DFT results

lone Au adatom on an octahedrally coordinated (1T) PtSe₂ monolayer by r²SCAN+rVV10 (remark: may depend on the cell and k-mesh) → d(ad–Se), shortest, most stable site 2.69 angstrom, perpendicular height over the clean surface's highest atom, in the most favorable site 1.72 angstrom, Bader charge at the lowest-energy site 0.00 e, adatom spin moment magnitude (Hirshfeld) at the preferred adsorption site 0.13 μ_B